Computed values

Al1 Se4 Ta4 Te4 in F4̄3m by r²SCAN+rVV10 -> net magnetic moment μ 0.1 Bohr magnetons per atom
Pu₂O₂S (plutonium(III) oxysulfide) in P6₃/mmc by DFT-r2SCAN -> net magnetic moment μ 1.0 Bohr magnetons per atom
Li2 Se6 U1 Y2 in C2/m by r²SCAN+rVV10 -> net magnetic moment μ 0.0 Bohr magnetons per atom
Fe4 La5 Ni1 O15 in C2/m by r²SCAN+U -> net magnetic moment μ 0.2 Bohr magnetons per atom